* rutile iridium(IV) oxide: r2SCAN calculated density 11.70 g/cc, cohesive energy (E$_{coh}$) 5.22 eV per atom, density of states at the Fermi energy 0.469 per eV per atom [experiment: density = 11.7 g/cm³ (tetragonal, 298 K), cohesive energy = 4.6736 eV per atom (tetragonal, 0 K)]